Calculated properties

PBE0@PBE run on Pb2LaNbO6 [Pmm2] finished: calculated band gap = 3.49 eV
PBE+D3(BJ) run on BaB₆ [Pm3̄m], ε_biax = -3.6% in the (110) plane, all other strains zero finished: calculated band gap = 0.00 eV